First-principles data

Within HSE06 on r2SCAN+rVV10 geometries, N impurity replacing O at the 180° DW on (100) in the polar o-phase (Pca2_1) of HfO₂ (tetragonal order parameter of equal sign on both sides, polar layers in registry, charge q = -1, defect at (0.25, 0.25, 0.25) referred to the nonpolar parent cell, O site (CN 4), 51 Å² of wall per defect, wall moves by O shifting within its tetrahedral cation cage) (remark: not checked against measurements; depends on the cell's width) is found to have a barrier for the same area of wall without the defect of 0.337 eV. Within PBEsol on r2SCAN+rVV10 geometries, a vacancy of oxygen at the 180-degree domain wall on (100) in polar orthorhombic (Pca21) Hf₀.₅Zr₀.₅O₂ (with tetragonal displacements continuing across the wall and no slip of the polar layers, alternating cation planes normal to c, charge state 0, 4-fold coordinated oxygen site at (0.25, 0.25, 0.25) in reduced coordinates of the nonpolar parent, 51 Å² of wall per defect, wall motion keeping oxygen in its tetrahedral cation cage) (remark: not checked against measurements; depends on the cell's width) is found to have a barrier for the same area of wall without the defect of 0.294 eV. Mg dopant on the Al sublattice at the (10-10)-plane 180° domain wall in wurtzite AlN (zigzag IDB* kept flat while moving past a defect of charge -1, one per 94 Å² of wall, crystal biaxially strained by +4% in the basal plane) was studied in LDA on r2SCAN+rVV10 geometries (remark: not checked against measurements), where its barrier for the same area of wall without the defect equals 1.817 eV. Within r2SCAN on r2SCAN+rVV10 geometries, La impurity replacing Hf at the 180° DW on (010) in the polar o-phase (Pca2_1) of Hf₀.₅Zr₀.₅O₂ (with the tetragonal pattern kept and the polar layers in register, cations ordered in planes that alternate along c, at -2% biaxial strain across the polar axis, charge -1, defect at (0, 0, 0) of the non-polar parent's cell, one defect per 53 Å² of wall, wall moving with oxygen staying in its cation tetrahedron) (remark: not checked against measurements) is found to have a barrier for the same area of wall without the defect of 0.078 eV.